Relaxed structures from a DFT study of the gas-phase ligand exchange RuCl4 + AlI3 → RuCl3I + AlClI2

They can include metastable forms and fragments. Learned potentials proposed many of the starting structures.

The products' complex (1 Al, 4 Cl, 3 I and 1 Ru atoms, singlet), relaxed in ωB97X-D3(BJ):
9
pbc="F F F"
Ru 0.329 0.799 1.181
Cl -0.003 2.929 1.649
Cl 1.427 0.277 2.995
Cl 0.744 -1.503 0.399
Cl 0.161 1.257 -1.132
Al 0.022 -0.941 -1.606
I 1.628 -1.507 -3.35
I -2.341 -1.497 -1.9
I -1.967 0.186 1.764

An intermediate (1 Al, 4 Cl, 3 I and 1 Ru atoms, singlet), relaxed in ωB97X-D3(BJ):
9
pbc="F F F"
Ru 0.146 0.575 1.403
Cl -0.247 2.5 2.438
Cl 0.639 -1.555 0.144
Cl 2.05 0.169 2.35
Cl -1.686 -0.406 1.991
Al -0.073 -0.79 -1.762
I 0.106 1.698 -0.844
I -2.456 -1.163 -2.127
I 1.52 -1.028 -3.593

An intermediate (1 Al, 4 Cl, 3 I and 1 Ru atoms, singlet), relaxed in ωB97X-D3(BJ):
9
pbc="F F F"
Ru 0.596 1.343 0.159
Cl 0.122 3.249 -0.912
Cl -1.425 0.453 -0.535
Cl 2.047 0.661 -1.27
Cl 1.539 2.364 1.845
Al -0.931 -1.706 -0.002
I -2.842 -2.669 1.165
I 0.93 -0.946 1.57
I -0.035 -2.748 -2.019
